Calculated properties

Formula  Space group  Functional  Result
FrNp2O7  P2/m  r2SCAN  sizes of spin moments (with spin-orbit coupling, Np) 0.38 μB
Fe2MoV5  I4/mmm, No. 139  r2SCAN  shear modulus 84.3 GPa; Young's modulus 213 GPa; Poisson ratio 0.26; density 7.31 g/cm³; hydrostatic bulk modulus 150 GPa; universal anisotropy index 0.49